Compound  Space group  System  Theory  Remark  Result  experiment
monoclinic CsRbHfWB2O9  P21  -  r²SCAN  -  magnetic moment 0.00 μB per atom  -
tetragonal Mn2FeO3  I-4m2  -  r2SCAN+U  -  heat of formation -1.77 eV atom⁻¹  -
PbSnS2  R3m  -  r²SCAN  -  calculated density 6.25 g/cm^3; energy above the lowest-energy combination of other phases 55 meV per atom; cohesive energy per atom 3.52 eV atom⁻¹  PbSnS2 (teallite, Pnma): density 6.36 g/cm³
rhombohedral Li2ScMgSnSb  R3m  -  HSE  -  heat of formation -0.55 eV atom⁻¹  -
triclinic Sn8Si4TeSe5S10  P1  (10-3) face  r2SCAN+rVV10  perhaps lowered by a distortion  specific surface energy 0.28 J/m^2  -
orthorhombic BaIn2Se4  Fddd  -  HSEsol  -  magnetic moment 0.00 μB per atom  -
monoclinic SrHoNiH5  P21/m  -  r²SCAN  -  B0 62 GPa  -
orthorhombic Mo2MnFeB3  Cmcm  -  r²SCAN  -  calculated density 7.98 g/cm^3; energy above the lowest-energy combination of other phases 54 meV per atom; cohesive energy per atom 5.79 eV atom⁻¹; DOS at EF 0.33 per eV per atom  -